DFT results

| Formula | Symmetry | Case | Functional | Energy relative to the unstrained cell [meV/atom] | Mean in-plane stress, positive in tension [GPa] |
|---|---|---|---|---|---|
| gallium aluminum phosphide GaAl₂P₃ | #119 | +2% biaxial strain in the (100) plane | GFN1-xTB (tight binding) | 7.516 | 2.718 |